{"formula": "BaLiAs", "sg": "#187", "xc": "DFT-PBEsol", "ΔHf [eV/atom]": -0.97}